Relaxed structures from a DFT study of these cases:
- N on Si's site with added H near the interface of SiO2 on Si(001) (model 2)
- N on Si's site near the interface of SiO2 on Si(001) (model 2)

They can include metastable forms and reference structures, such as a clean host or a free molecule. Learned potentials proposed many of the starting structures, and made any amorphous part.

A periodic cell (H7NO84Si166), relaxed in r2SCAN:
258
Lattice="12.1738 0 0 0 12.1738 0 0.0833 -0.0539 29.9199" pbc="T T T"
H 12.087 8.175 0.065
Si 9.036 6.947 0.206
Si 7.013 10.752 0.552
Si 4.077 5.234 0.655
O 7.819 7.935 0.652
Si 0.909 0.412 0.83
O 8.568 5.576 0.933
O 3.808 6.781 1.048
H 3.515 1.219 1.093
Si 10.043 3.004 1.092
Si 11.129 7.745 1.098
O 2.015 11.415 1.138
Si 4.896 1.756 1.211
Si 0.006 4.089 1.226
Si 10.883 11.641 1.255
Si 7.288 8.832 1.938
O 2.951 9.083 1.881
Si 6.125 0.05 2.218
Si 8.704 4.576 2.225
Si 1.107 2.325 2.314
Si 4.708 3.748 2.366
Si 3.502 7.63 2.408
Si 2.483 10.55 2.447
Si 9.895 1.142 2.486
Si 12.019 6.053 2.472
Si 10.958 9.648 2.463
Si 6.711 4.244 3.535
Si 5.556 7.971 3.494
Si 7.908 0.64 3.645
Si 9.002 9.163 3.622
Si 4.328 11.474 3.608
Si 2.936 2.983 3.685
Si 1.765 6.652 3.706
Si 10.24 5.426 3.827
Si 0.607 10.202 3.823
Si 11.619 1.791 3.887
Si 6.095 6.096 4.893
Si 3.655 1.133 4.977
Si 7.278 2.449 5.001
Si 9.603 7.318 5.045
Si 4.91 9.682 5.004
Si 8.465 10.963 5.023
Si 2.357 4.811 5.054
Si 0.023 12.078 5.134
Si 10.934 3.624 5.176
Si 1.188 8.405 5.164
Si 4.259 5.438 6.31
Si 1.877 0.521 6.42
Si 5.461 1.785 6.362
Si 9.075 2.99 6.449
Si 7.82 6.664 6.403
Si 11.47 7.847 6.427
Si 3.078 9.053 6.392
Si 6.673 10.317 6.401
Si 10.314 11.497 6.41
Si 0.587 4.235 6.496
Si 4.85 3.615 7.722
Si 3.645 7.23 7.741
Si 6.063 12.128 7.747
Si 9.704 1.135 7.78
Si 1.23 2.354 7.769
Si 8.459 4.838 7.776
Si 12.11 6.057 7.825
Si 7.242 8.487 7.768
Si 10.911 9.676 7.785
Si 2.463 10.867 7.772
Si 7.886 0.496 9.133
Si 11.569 1.718 9.109
Si 3.042 2.988 9.126
Si 6.649 4.201 9.14
Si 1.805 6.675 9.131
Si 5.427 7.863 9.13
Si 9.075 9.066 9.121
Si 0.61 10.255 9.11
Si 4.265 11.501 9.135
Si 10.282 5.426 9.158
Si 10.937 3.553 10.433
Si 3.633 1.136 10.491
Si 7.263 2.321 10.456
Si 2.42 4.835 10.461
Si 6.052 6.056 10.49
Si 9.687 7.281 10.504
Si 1.211 8.479 10.547
Si 4.826 9.675 10.515
Si 8.47 10.842 10.532
Si 12.164 12.048 10.483
Si 9.127 2.877 11.763
Si 0.575 4.22 11.777
Si 4.231 5.452 11.848
Si 1.811 0.475 11.854
Si 5.463 1.707 11.853
Si 7.87 6.673 11.86
Si 11.507 7.897 11.872
Si 3.032 9.111 11.941
Si 6.639 10.211 11.904
Si 10.345 11.406 11.851
Si 8.529 4.747 13.007
Si 1.194 2.367 13.067
Si 4.898 3.595 13.13
Si 12.101 6.037 13.142
Si 9.725 1.051 13.157
Si 6 12.023 13.249
Si 3.651 7.264 13.27
Si 7.254 8.434 13.352
Si 10.936 9.666 13.364
Si 2.393 10.898 13.387
Si 11.576 1.745 14.432
Si 3.037 2.952 14.372
Si 6.804 4.125 14.411
Si 10.248 5.354 14.435
Si 7.899 0.363 14.498
Si 1.704 6.753 14.477
Si 5.454 7.736 14.768
Si 9.092 9.052 14.751
Si 0.554 10.327 14.822
Si 4.247 11.463 14.778
Si 2.271 4.79 15.539
Si 7.41 2.268 15.694
Si 10.81 3.496 15.76
Si 3.686 1.334 15.929
Si 6.441 5.842 15.943
Si 9.385 6.984 15.886
Si 12.197 0.175 16.045
Si 1.006 8.361 16.122
Si 8.5 10.931 16.135
Si 4.803 9.536 16.198
O 7.912 6.426 16.494
Si 0.442 4.315 16.888
Si 5.589 2.222 17.072
Si 9.223 2.481 17.144
N 5.37 5.039 17.11
Si 10.103 0.253 17.195
Si 11.354 7.149 17.245
Si 3.653 5.228 17.314
Si 1.886 0.995 17.383
Si 3.036 8.374 17.446
O 12.139 5.754 17.513
Si 6.664 10.223 17.546
O 5.789 3.78 17.701
O 3.477 6.807 17.693
H 2.298 12.034 18.248
O 5.809 1.301 18.401
Si 1.723 3.196 18.442
O 3.13 4.103 18.416
O 8.854 3.154 18.612
O 10.713 10.043 18.722
O 10.96 7.501 18.782
O 2.916 8.914 18.98
Si 6.005 11.969 18.98
Si 10.756 11.584 19.241
O 6.389 7.36 19.455
Si 7.151 8.804 19.462
Si 10.335 8.734 19.585
O 8.743 8.578 19.738
O 4.619 11.529 19.699
H 4.968 5.278 19.764
O 0.09 11.921 19.767
O 1.214 3.251 19.991
O 7.182 12.038 20.085
Si 9.159 3.181 20.207
O 10.774 3.197 20.326
Si 5.453 6.465 20.454
O 9.761 11.715 20.523
Si 3.007 8.491 20.552
H 6.616 9.533 20.636
O 2.453 0.168 20.914
O 4.157 7.385 20.878
Si 8.409 0.274 21.041
O 8.617 1.867 20.958
O 8.43 4.42 20.966
O 1.539 8.007 21.023
O 11.114 8.881 20.984
Si 12.2 3.003 21.06
Si 3.765 11.391 21.059
Si 0.853 0.113 21.159
O 3.346 9.859 21.335
O 0.248 1.52 21.665
O 6.372 5.93 21.713
O 11.721 6.553 21.845
Si 0.101 8.064 21.761
Si 7.4 4.761 22.194
O 0.077 4.008 22.303
O 0.617 11.172 22.28
O 4.698 11.812 22.301
H 8.134 12.049 22.419
O 6.6 3.412 22.644
Si 11.991 5.441 22.97
O 0.203 8.793 23.21
O 8.229 5.224 23.521
Si 12.236 10.371 23.552
Si 4.652 0.101 23.842
O 4.972 1.674 23.822
O 1.138 5.899 23.757
O 10.701 10.837 23.773
Si 6.165 2.719 24.049
O 10.78 5.438 24.019
O 3.18 11.989 24.444
Si 9.404 4.857 24.585
O 9.602 3.251 24.736
O 5.739 11.509 24.745
O 7.39 1.926 24.766
O 8.222 10.703 24.818
O 5.568 6.456 24.928
O 0.951 10.684 24.875
O 5.599 3.865 25.025
O 3.247 5.207 24.969
O 6.316 8.96 24.975
Si 9.746 11.163 25.035
O 9.7 0.605 25.238
Si 1.671 5.434 25.193
Si 8.872 1.985 25.426
Si 6.749 10.454 25.407
Si 4.76 5.157 25.459
Si 2.392 11.075 25.511
O 0.968 4.01 25.581
Si 6.015 7.673 25.888
O 3.259 9.762 25.894
O 9.135 5.524 26.038
O 1.344 6.626 26.246
O 10.351 10.23 26.208
O 2.899 2.53 26.561
O 0.438 1.587 26.82
Si 1.352 2.952 26.756
O 7.327 7.288 26.751
O 4.815 7.965 26.928
O 2.179 11.835 26.919
O 8.766 2.275 27.012
O 6.707 10.544 27.04
O 4.732 5.195 27.079
H 3.591 2.664 27.217
Si 8.237 6.06 27.269
Si 3.698 9.056 27.296
O 12.018 8.517 27.492
Si 1.101 7.456 27.617
Si 11.142 9.9 27.566
Si 0.9 0.274 27.688
O 7.287 4.834 27.759
O 12.03 11.226 27.867
O 2.41 8.352 27.97
O 5.405 2.939 28.067
O 1.073 3.742 28.123
Si 5.748 4.532 28.132
O 5.513 0.32 28.262
O 4.4 10.108 28.321
Si 5.828 10.893 28.384
O 9.251 0.17 28.482
Si 8.865 1.746 28.521
O 9.128 6.6 28.517
O 9.998 9.81 28.738
O 0.921 6.311 28.77
Si 5.856 1.705 29.034
O 1.246 0.788 29.189
O 7.448 1.871 29.285
Si 1.285 4.8 29.302
O 9.882 2.645 29.398
O 5.458 5.138 29.595
Si 9.374 11.107 29.566
O 2.86 4.688 29.735

A periodic cell (H7NO84Si166), relaxed in r2SCAN:
258
Lattice="12.1738 0 0 0 12.1738 0 0.0833 -0.0539 29.9199" pbc="T T T"
H 12.085 8.178 0.066
Si 9.037 6.949 0.209
Si 7.012 10.753 0.552
Si 4.078 5.233 0.659
O 7.818 7.935 0.653
Si 0.909 0.41 0.83
O 8.568 5.576 0.931
O 3.808 6.779 1.048
H 3.514 1.219 1.089
Si 10.045 3.002 1.089
Si 11.13 7.745 1.1
O 2.015 11.413 1.138
Si 4.894 1.756 1.211
Si 0.008 4.087 1.225
Si 10.882 11.639 1.253
Si 7.286 8.832 1.939
O 2.95 9.08 1.881
Si 6.123 0.049 2.217
Si 8.704 4.574 2.221
Si 1.107 2.322 2.315
Si 4.707 3.745 2.369
Si 3.502 7.628 2.409
Si 2.482 10.547 2.447
Si 9.893 1.14 2.482
Si 12.02 6.051 2.471
Si 10.957 9.647 2.463
Si 6.712 4.241 3.533
Si 5.556 7.968 3.494
Si 7.907 0.637 3.644
Si 9.001 9.16 3.621
Si 4.328 11.471 3.609
Si 2.936 2.978 3.686
Si 1.766 6.647 3.705
Si 10.239 5.422 3.824
Si 0.607 10.198 3.823
Si 11.617 1.786 3.885
Si 6.095 6.091 4.891
Si 3.654 1.128 4.978
Si 7.277 2.445 5
Si 9.602 7.313 5.042
Si 4.911 9.678 5.005
Si 8.464 10.959 5.022
Si 2.357 4.806 5.054
Si 0.022 12.074 5.132
Si 10.932 3.619 5.171
Si 1.189 8.399 5.162
Si 4.261 5.432 6.309
Si 1.875 0.515 6.42
Si 5.461 1.779 6.361
Si 9.075 2.987 6.446
Si 7.82 6.659 6.402
Si 11.47 7.839 6.424
Si 3.078 9.045 6.391
Si 6.675 10.31 6.403
Si 10.314 11.491 6.407
Si 0.586 4.226 6.491
Si 4.85 3.609 7.722
Si 3.646 7.222 7.74
Si 6.064 12.123 7.748
Si 9.704 1.131 7.774
Si 1.228 2.349 7.77
Si 8.458 4.832 7.775
Si 12.108 6.045 7.818
Si 7.245 8.479 7.769
Si 10.912 9.669 7.779
Si 2.461 10.858 7.769
Si 7.891 0.493 9.128
Si 11.565 1.714 9.11
Si 3.042 2.979 9.125
Si 6.65 4.193 9.141
Si 1.803 6.657 9.12
Si 5.431 7.853 9.13
Si 9.082 9.056 9.121
Si 0.608 10.245 9.107
Si 4.263 11.49 9.131
Si 10.282 5.42 9.155
Si 10.93 3.55 10.435
Si 3.629 1.123 10.486
Si 7.265 2.313 10.456
Si 2.423 4.825 10.461
Si 6.054 6.047 10.494
Si 9.695 7.272 10.507
Si 1.204 8.457 10.531
Si 4.828 9.665 10.511
Si 8.48 10.84 10.521
Si 12.162 12.042 10.478
Si 1.807 0.465 11.849
Si 5.461 1.69 11.844
Si 9.12 2.879 11.772
Si 0.573 4.212 11.773
Si 4.234 5.437 11.853
Si 7.875 6.668 11.86
Si 11.514 7.883 11.882
Si 3.025 9.073 11.915
Si 6.651 10.214 11.886
Si 10.348 11.403 11.853
Si 8.52 4.748 13.027
Si 1.189 2.361 13.063
Si 4.888 3.566 13.126
Si 9.725 1.049 13.158
Si 12.116 6.022 13.153
Si 6.003 12.011 13.242
Si 3.656 7.249 13.275
Si 7.266 8.446 13.333
Si 2.371 10.849 13.343
Si 10.942 9.662 13.368
Si 11.576 1.739 14.437
Si 3.03 2.924 14.373
Si 6.783 4.111 14.415
Si 10.258 5.346 14.442
Si 7.898 0.37 14.502
Si 1.723 6.719 14.501
Si 5.479 7.751 14.747
Si 9.093 9.058 14.746
Si 4.225 11.366 14.711
Si 0.563 10.313 14.827
Si 2.333 4.772 15.585
Si 7.449 2.281 15.713
Si 3.634 1.186 15.827
Si 10.834 3.495 15.777
Si 6.45 5.866 15.915
Si 9.399 6.993 15.876
Si 12.21 0.173 16.049
Si 1.025 8.346 16.131
Si 8.496 10.937 16.136
Si 4.803 9.515 16.194
O 7.923 6.432 16.471
O 4.991 3.662 16.825
Si 5.513 2.076 16.907
Si 0.47 4.317 16.908
Si 10.112 0.245 17.192
Si 9.25 2.476 17.172
N 5.447 5.088 17.184
Si 11.361 7.153 17.245
Si 1.903 1.003 17.389
Si 3.709 5.215 17.379
O 12.141 5.756 17.511
Si 3.051 8.354 17.471
Si 6.64 10.271 17.544
O 3.49 6.801 17.767
H 2.284 12.04 18.265
O 5.71 1.374 18.372
Si 1.741 3.227 18.485
O 8.842 3.126 18.644
O 3.084 4.209 18.551
O 10.741 10.04 18.728
O 10.953 7.497 18.781
O 2.932 8.944 18.989
Si 5.961 12.042 18.962
Si 10.747 11.583 19.24
O 6.36 7.422 19.477
Si 7.143 8.857 19.465
Si 10.331 8.734 19.58
O 8.734 8.598 19.705
O 4.599 11.577 19.707
H 4.964 5.324 19.812
O 0.068 11.945 19.783
O 7.161 -0.014 20.036
O 1.205 3.183 20.022
Si 9.159 3.188 20.238
O 10.772 3.237 20.351
Si 5.446 6.517 20.49
O 9.719 11.702 20.497
Si 3.001 8.527 20.564
H 6.649 9.603 20.648
O 2.43 0.206 20.934
O 4.15 7.429 20.922
Si 8.388 0.29 21.03
O 8.657 1.877 21.026
O 8.406 4.43 20.97
O 1.527 8.043 21.018
O 11.085 8.867 20.993
Si 12.187 2.993 21.093
Si 3.747 11.433 21.068
Si 0.83 0.124 21.179
O 3.33 9.9 21.342
O 0.193 1.509 21.712
O 6.385 5.978 21.734
O 11.74 6.545 21.839
Si 0.091 8.067 21.761
Si 7.392 4.786 22.206
O 0.094 4.005 22.328
O 0.614 11.156 22.276
O 4.69 11.85 22.303
H 8.078 12.013 22.384
O 6.574 3.445 22.651
Si 12.003 5.445 22.977
O 0.186 8.786 23.216
O 8.234 5.23 23.53
Si 12.23 10.366 23.555
Si 4.648 0.119 23.849
O 4.967 1.693 23.843
O 1.146 5.909 23.766
O 10.699 10.844 23.774
O 10.785 5.45 24.02
Si 6.163 2.737 24.057
O 3.177 11.996 24.45
Si 9.413 4.865 24.592
O 9.614 3.26 24.745
O 5.739 11.519 24.741
O 7.399 1.941 24.751
O 8.22 10.713 24.818
O 5.566 6.466 24.934
O 0.952 10.68 24.873
O 5.612 3.877 25.049
O 3.252 5.205 24.979
O 6.315 8.969 24.974
Si 9.745 11.169 25.037
O 9.702 0.611 25.239
Si 1.676 5.437 25.201
Si 8.876 1.993 25.425
Si 6.747 10.464 25.405
Si 4.764 5.167 25.472
Si 2.39 11.075 25.512
O 0.972 4.012 25.583
Si 6.018 7.684 25.891
O 3.261 9.764 25.894
O 9.143 5.533 26.043
O 10.351 10.233 26.207
O 1.35 6.628 26.255
O 2.897 2.52 26.573
O 7.332 7.298 26.749
O 0.437 1.589 26.822
Si 1.353 2.953 26.76
O 4.821 7.975 26.935
O 2.174 11.832 26.921
O 8.758 2.277 27.011
O 6.704 10.552 27.039
O 4.733 5.209 27.092
H 3.596 2.685 27.215
Si 8.241 6.07 27.271
Si 3.699 9.064 27.299
O 12.019 8.52 27.494
Si 1.103 7.46 27.623
Si 11.14 9.902 27.566
Si 0.898 0.276 27.69
O 7.289 4.844 27.76
O 12.026 11.23 27.869
O 2.412 8.359 27.973
O 5.408 2.947 28.068
O 1.073 3.747 28.123
Si 5.752 4.54 28.138
O 5.516 0.328 28.261
O 4.397 10.119 28.323
Si 5.828 10.9 28.384
O 9.246 0.171 28.481
Si 8.863 1.747 28.52
O 9.131 6.608 28.518
O 9.994 9.81 28.735
O 0.925 6.316 28.777
Si 5.857 1.712 29.035
O 1.245 0.789 29.191
O 7.449 1.877 29.288
Si 1.288 4.802 29.305
O 9.885 2.643 29.394
O 5.465 5.138 29.604
Si 9.371 11.107 29.565
O 2.865 4.686 29.734

A periodic cell (H7NO84Si166), relaxed in r2SCAN:
258
Lattice="12.1738 0 0 0 12.1738 0 0.0833 -0.0539 29.9199" pbc="T T T"
H 12.082 8.172 0.066
Si 9.034 6.946 0.226
Si 7.013 10.747 0.561
Si 4.072 5.233 0.663
O 7.816 7.935 0.667
Si 0.91 0.41 0.832
O 8.559 5.576 0.945
H 3.509 1.218 1.101
Si 10.032 3.001 1.094
O 3.813 6.781 1.055
Si 11.129 7.748 1.106
O 2.016 11.417 1.148
Si 4.892 1.75 1.216
Si 12.168 4.089 1.229
Si 10.884 11.641 1.265
O 2.948 9.087 1.887
Si 7.285 8.836 1.951
Si 6.118 0.048 2.226
Si 8.697 4.575 2.235
Si 1.1 2.328 2.315
Si 4.704 3.746 2.369
Si 3.501 7.635 2.413
Si 9.887 1.143 2.488
Si 12.018 6.057 2.474
Si 10.959 9.651 2.473
Si 2.481 10.553 2.458
Si 6.702 4.254 3.54
Si 5.551 7.984 3.504
Si 7.898 0.651 3.65
Si 8.999 9.176 3.629
Si 4.321 11.483 3.623
Si 2.927 2.991 3.688
Si 1.761 6.661 3.709
Si 10.235 5.437 3.826
Si 0.604 10.212 3.834
Si 11.61 1.799 3.887
Si 6.088 6.109 4.897
Si 3.64 1.147 4.988
Si 7.266 2.463 5.005
Si 9.598 7.329 5.044
Si 4.906 9.694 5.019
Si 8.456 10.978 5.028
Si 2.352 4.822 5.057
Si 12.187 12.091 5.139
Si 10.928 3.638 5.171
Si 1.186 8.415 5.17
Si 4.251 5.459 6.313
Si 1.856 0.546 6.433
Si 5.446 1.808 6.367
Si 9.066 3.019 6.441
Si 7.813 6.686 6.403
Si 11.462 7.859 6.426
Si 3.069 9.073 6.404
Si 6.67 10.337 6.415
Si 10.3 11.519 6.413
Si 0.576 4.251 6.493
Si 4.836 3.641 7.729
Si 3.637 7.249 7.748
Si 9.696 1.172 7.77
Si 1.206 2.384 7.786
Si 8.45 4.865 7.774
Si 12.099 6.069 7.822
Si 7.242 8.504 7.778
Si 10.895 9.691 7.775
Si 2.448 10.893 7.778
Si 6.053 12.157 7.753
Si 7.883 0.552 9.121
Si 11.535 1.765 9.13
Si 3.022 3.023 9.134
Si 6.639 4.239 9.137
Si 1.791 6.688 9.126
Si 5.42 7.89 9.134
Si 9.077 9.081 9.135
Si 0.582 10.279 9.099
Si 4.25 11.54 9.139
Si 10.27 5.452 9.16
Si 3.624 1.181 10.499
Si 7.256 2.372 10.457
Si 10.888 3.599 10.473
Si 2.399 4.863 10.48
Si 6.043 6.087 10.498
Si 9.694 7.293 10.528
Si 1.178 8.494 10.52
Si 4.813 9.71 10.507
Si 8.482 10.9 10.494
Si 12.142 12.078 10.467
Si 1.788 0.498 11.829
Si 9.064 2.956 11.827
Si 0.543 4.254 11.796
Si 6.649 10.309 11.842
Si 10.334 11.454 11.85
Si 5.458 1.785 11.853
Si 4.221 5.484 11.858
Si 7.86 6.708 11.871
Si 11.521 7.901 11.905
Si 2.99 9.122 11.892
Si 1.148 2.374 13.045
Si 8.42 4.811 13.127
Si 9.698 1.098 13.162
Si 4.875 3.644 13.175
Si 12.107 6.046 13.218
Si 3.62 7.308 13.241
Si 6.009 12.102 13.213
Si 7.289 8.557 13.26
Si 10.949 9.708 13.349
Si 2.368 10.899 13.329
Si 2.993 2.92 14.336
Si 11.546 1.776 14.438
Si 7.873 0.457 14.514
Si 10.199 5.405 14.493
Si 6.667 4.276 14.603
Si 1.768 6.684 14.557
Si 5.452 7.97 14.597
Si 9.095 9.135 14.713
Si 4.227 11.493 14.662
Si 0.566 10.349 14.809
Si 2.373 4.695 15.648
Si 3.606 1.238 15.838
Si 7.369 2.345 15.756
Si 10.8 3.528 15.785
Si 9.336 7.097 15.898
Si 12.178 0.196 16.042
Si 6.272 6.242 15.952
Si 1.062 8.383 16.104
Si 4.872 9.708 16.104
Si 8.504 10.994 16.123
O 7.806 6.67 16.504
O 3.741 6.943 16.832
Si 0.449 4.328 16.921
Si 5.479 2.012 17.009
Si 10.098 0.281 17.209
Si 9.211 2.51 17.177
N 4.924 6.108 17.182
Si 11.367 7.212 17.224
Si 3.991 4.62 17.341
Si 3.203 8.46 17.278
Si 1.854 1.018 17.373
O 5.223 3.567 17.436
O 12.136 5.802 17.436
Si 6.717 10.201 17.529
H 2.256 12.062 18.25
O 5.744 1.177 18.382
Si 1.667 3.213 18.523
O 8.853 3.188 18.65
O 3.046 4.146 18.615
O 10.71 10.053 18.748
O 10.99 7.511 18.777
O 3.116 8.561 18.9
Si 5.989 11.871 18.99
Si 10.735 11.597 19.256
O 6.429 7.322 19.534
Si 7.173 8.768 19.466
Si 10.354 8.729 19.594
O 4.597 11.405 19.678
H 5.1 5.184 19.814
O 8.764 8.562 19.751
O 0.064 11.939 19.793
O 1.166 3.165 20.067
O 7.126 11.987 20.131
Si 9.14 3.146 20.247
O 10.747 3.058 20.393
Si 5.512 6.395 20.513
Si 3.041 8.325 20.507
O 9.728 11.725 20.529
H 6.627 9.536 20.607
O 2.45 0.084 20.913
O 4.174 7.243 20.947
O 1.539 7.895 20.935
O 8.512 1.847 20.952
O 8.473 4.404 21.03
O 11.142 8.841 20.991
Si 3.743 11.277 21.037
Si 8.362 0.25 21.058
Si 12.168 2.913 21.144
Si 0.853 0.059 21.186
O 3.306 9.739 21.233
Si 0.13 7.992 21.733
O 0.268 1.448 21.768
O 6.418 5.906 21.79
O 11.722 6.49 21.844
Si 7.437 4.73 22.256
O 0.623 11.086 22.271
O 4.666 11.659 22.299
O 12.189 3.942 22.365
H 8.12 12.028 22.444
O 6.626 3.378 22.665
Si 11.983 5.4 22.994
O 0.265 8.713 23.187
Si 0.083 10.285 23.549
O 8.245 5.184 23.592
O 5.015 1.584 23.748
O 1.151 5.849 23.748
Si 4.658 0.018 23.819
O 10.719 10.74 23.781
Si 6.171 2.654 24.045
O 10.793 5.432 24.068
O 3.188 11.954 24.45
Si 9.433 4.814 24.637
O 9.633 3.205 24.749
O 5.746 11.442 24.732
O 7.404 1.883 24.773
O 8.232 10.651 24.814
O 5.594 6.385 24.929
O 0.97 10.615 24.869
O 5.556 3.777 25.022
O 3.251 5.184 24.982
O 6.335 8.901 24.979
Si 9.758 11.107 25.031
O 9.715 0.553 25.216
Si 1.674 5.407 25.196
Si 8.891 1.935 25.425
Si 6.761 10.399 25.405
Si 4.765 5.099 25.46
Si 2.401 11.032 25.512
O 0.973 3.985 25.593
Si 6.028 7.611 25.887
O 3.281 9.729 25.896
O 9.169 5.46 26.097
O 1.335 6.606 26.236
O 10.348 10.197 26.226
O 2.902 2.495 26.572
O 0.443 1.561 26.822
Si 1.357 2.925 26.766
O 7.338 7.233 26.754
O 4.822 7.912 26.918
O 2.173 11.796 26.916
O 8.78 2.227 27.009
O 6.714 10.512 27.038
O 4.748 5.152 27.078
H 3.599 2.646 27.22
Si 8.249 6.019 27.301
Si 3.714 9.012 27.293
O 12.023 8.497 27.5
Si 1.101 7.431 27.613
Si 11.144 9.876 27.582
Si 0.904 0.247 27.69
O 7.297 4.794 27.793
O 12.03 11.205 27.876
O 2.42 8.315 27.963
O 5.403 2.909 28.079
O 1.083 3.713 28.135
Si 5.752 4.501 28.147
O 5.506 0.287 28.265
O 4.418 10.057 28.323
Si 5.836 10.861 28.385
O 9.265 0.146 28.491
Si 8.868 1.718 28.525
O 9.13 6.59 28.539
O 0.911 6.289 28.764
O 10.004 9.787 28.758
Si 5.853 1.671 29.04
O 1.253 0.769 29.188
O 7.447 1.832 29.281
Si 1.279 4.783 29.307
O 9.87 2.636 29.4
O 5.45 5.125 29.599
Si 9.38 11.089 29.581
O 2.853 4.689 29.746
